Computed values

Formula  Space group  Functional  Remark  Total magnetic moment per atom [Bohr magnetons per atom]
cubic Co3GaN  #221  DFT-r2SCAN  -  0.65
tetragonal Na5TbMo4O16  #88  DFT-r2SCAN  4f moments left out  0.00
tetragonal LaCoGeN  #129  DFT-r2SCAN  the magnetic order is undecided  0.12
InGa3O6  Cm  B3LYP  -  0.00